## Si13As9 (space group C2/m)
r2SCAN results
average volume per atom: 26.3 Å^3/atom

## La₂ZrTiO₄N₂ (space group P2₁)
r2SCAN results
ρ_calc: 6.38 g/cm^3
energy above the lowest-energy combination of other phases: 7 meV atom⁻¹
E_coh per atom: 6.95 eV per atom

## NaGdTi₂O₆ (space group Cmc2₁)
r2SCAN results
average volume per atom: 11.5 Å^3/atom

## alpha-PbO2-type SnO₂
r2SCAN results
ρ_calc: 7.03 g/cm^3
energy above the lowest-energy combination of other phases: 17 meV atom⁻¹
E_coh per atom: 4.83 eV per atom
experiment: SnO2 (phase not stated): density = 6950 kg/m³ (tetragonal); SnO2 (rutile, P42/mnm): cohesive energy = 330 kcal/mol, or 4.77 eV per atom

## Na₈(NO₃)₆(O₂) (space group R3̄)
r²SCAN+rVV10 results
average volume per atom: 13.5 Å^3/atom

## Be₂PoTe (space group P3m1)
HSE06 results
calculated minimum direct band gap: 2.77 eV

## BiNOF₆ (space group P1̄)
r²SCAN+rVV10 results
rigidity modulus: 9 GPa
Young's modulus of elasticity: 23 GPa

## Cd₂Sn₂SbP₃ (space group C2)
AMSET without the carriers' screening of phonons (r²SCAN's bands fitted to HSE06's, with spin-orbit coupling) results
electron mobility at 300 K (AMSET): 3947 cm2/V·s
maximum n-type power factor at 300 K (AMSET): 8.4 μW/(cm K²)
Seebeck coefficient calculated with AMSET at 300 K and an electron concentration of 10¹⁹ cm⁻³: -61 uV/K
maximum n-type thermoelectric figure of merit at 300 K for an assumed κL: 0.21
μe (AMSET, 300 K, second-best axis): 4002 cm2/V·s
polar optical phonon scattering rate of electrons in the pure crystal at 300 K: 5.2 per ps